r²SCAN gives calcium metavanadate (space group C222) a 3d-projected electron count per V site in the occupied bands of 2.9, a band center ε_3d − E_VBM of occupied V states of -3.16 eV, a 2p-projected electron count per O site in the occupied bands of 4.8 and a band center ε_2p − E_VBM of occupied O states of -2.15 eV. r²SCAN predicts that MgCaK2H6 (space group Fm-3m) has a 3p-projected electron count per K site in the occupied bands of 6.0, a band center ε_3p − E_VBM of occupied K states of -12.70 eV, a 1s-projected electron count per H site in the occupied bands of 1.6 and a band center ε_1s − E_VBM of occupied H states of -1.04 eV. r²SCAN predicts that Al3PdNb2 (space group P6_3/mmc) has a 4d-projected electron count per Nb site in the occupied bands of 4.3, a normalized first moment of the occupied Nb 4d projected density of states about E_F of -1.74 eV, a 4d-projected electron count per Pd site in the occupied bands of 9.2, a normalized first moment of the occupied Pd 4d projected density of states about E_F of -4.19 eV, a 3p-projected electron count per Al site in the occupied bands of 2.3 and a normalized first moment of the occupied Al 3p projected density of states about E_F of -3.51 eV. r²SCAN gives Co2Zn3Ga7 (space group C2/c) a 4p-projected electron count per Ga site in the occupied bands of 2.3 and a normalized first moment of the occupied Ga 4p projected density of states about E_F of -4.10 eV.